Formula  Space group  Case  Theory  Remark  Result
PdPtGe(10-10) surface  P63mc  10.6 Å film  HSE06  -  workfunction 4.8 eV
AlSiP3(100) surface  Pnma  8.8 Å film  WC  doubtful: it includes the strain energy of another functional's geometry  surface energy 0.9 J/m2
HfPt2Se3Te3  Cm  S at the Te position (S_Te) (site 3 of 3), 1 in 12  optB88-vdW  doubtful: the cells may differ in a second way, such as a distortion that only some of them made, so their differences needn't come from the stated change  theoretical E_gap (HOMO-LUMO) 0.168 eV
CaPt2AuO6  C2/m  C at the O position (C_O) (3-fold site), 1 in 18  HSE03  -  DOS near EF (about ±0.4 eV) 0.229 states/eV per atom
SrGeSe3  C2/m  -  PET-MAD-S 1.6 (machine-learned potential)  -  K0 31 GPa
Ba5Au2Bi  Fmmm  La substituting for Ba (14-fold site), 1 in 20  AM05  doubtful: it includes the strain energy of another functional's geometry  energy of substitution 0.7 eV
Ta3MoZn8  P3m1  Cu at the Zn position (Cu_Zn) (site 1 of 4), 1 in 24  r²SCAN+SOC  -  DOS near EF (about ±0.4 eV) 0.384 states/eV per atom
BaSi4O9  P-6c2  Pb at the Si position (Pb_Si) (4-fold site), 1 in 8  GW (G0W0@r²SCAN)  -  theoretical largest eigenvalue gap in the neighborhood of the Fermi level 4.772 eV; theoretical E_gap (HOMO-LUMO) 4.772 eV
C15 TiCo2  -  Be at the Co position (Be_Co), 1 in 16  r2SCAN  -  energy of substitution -0.6 eV
Ti6IrPd  Pm-3  neutral Pd-on-Ti antisite, 32-atom cell  PBEsol  -  DOS near EF (about ±0.4 eV) 1.235 states/eV per atom
CuGaSnSe4  I-4  Ge at the Ga position (Ge_Ga), 1 in 5  r2SCAN  -  lattice parameter a 5.571 angstrom; c 11.31 angstrom; doped-site bond distance d_avg, averaged over the 4 nearest neighbours 2.409 angstrom; relative change in mean atomic volume -0.349 %
CdSnZnO3(010) surface  P21/m  8.8 Å film  PBEsol+U  -  E_vac − E_CBM 4.4 eV
Ru6ZnSi5  C2/m  neutral missing Si atom (v_Si) (site 2 of 3), 24-atom cell  BEEF-vdW  -  DOS near EF (about ±0.4 eV) 0.594 states/eV per atom
RuPd2NiGe2(100) surface  P42/nmc  7.3 Å film  PET-OMat-S (machine-learned potential)  -  surface energy 1.4 J/m2
IrCo6Ni5  Cmmm  neutral Co vacancy (next to 4 Co, 1 Ir and 7 Ni), 36-atom cell, from the pure elements  N12  doubtful: it includes the strain energy of another functional's geometry  defect formation enthalpy ΔHf 1.9 eV
Sr6ZnBi2  P31m  neutral missing Sr atom (v_Sr) (4-fold site), 27-atom cell  r²SCAN+rVV10  doubtful: the average over energy may be far from the value at the Fermi level itself, and can even change the other way  DOS near EF (about ±0.4 eV) 0.401 states/eV per atom